Computed values

| Crystal | Symmetry | Case | Theory | Remark | Result |
|---|---|---|---|---|---|
| tetragonal SrCa2Zn3 | P4/mmm, No. 123 | (110)-oriented surface, 5.2 Å thick film | BLYP | - | electron work function 1.20 eV |
| monoclinic ordered Sn0.25Ge0.75Se0.875Te0.125 | Pm, No. 6 | neutral germanium vacancy (V_Ge) (site 6 of 6), relative to the pure elements, supercell of 32 atoms | rev-vdW-DF2 | doubtful: it includes the strain energy of another functional's geometry | formation enthalpy 1.67 eV |
| tetragonal ScPtPd6 | P4/mmm, No. 123 | neutral palladium on the platinum site (Pd_Pt), relative to the pure elements, supercell of 32 atoms | vdW-DF2 | doubtful: it includes the strain energy of another functional's geometry | formation enthalpy -0.06 eV |
| monoclinic SrCuInSe3 | P2_1/m, No. 11 | (010)-oriented surface, 8.1 Å thick film | r2SCAN meta-GGA | - | γ_surf 0.43 J/m2 |
| orthorhombic YMnGe | Pnma, No. 62 | neutral yttrium vacancy (V_Y), relative to the pure elements, supercell of 24 atoms | r2SCAN meta-GGA | - | formation enthalpy 3.05 eV |
| hexagonal Sc4GeN3 | P6_3/mmc, No. 194 | - | DFT (PBEsol) | - | formation enthalpy -1.78 eV per atom |
| triclinic Nb5S2 | P-1, No. 2 | neutral sulfur self-interstitial (S_i), 28-atom supercell | r²SCAN+D3(BJ) | - | average DOS within approximately ±0.4 eV of the Fermi level 0.629 states/eV per atom |
| SnGeSi4N8 | Pm | - | MACE-MPA-0 (machine-learned potential) | - | G_VRH 79.60 GPa; polycrystalline Young's modulus (Hill) 205.8 GPa; max. Γ phonon freq. (computed cell) 958.6 cm-1; excess enthalpy over a mechanical mixture of Pm SnSi2N4 and Pm GeSi2N4 15.88 meV per atom; Hill-averaged Poisson ratio 0.293; empirical Vickers hardness estimate 12.02 GPa |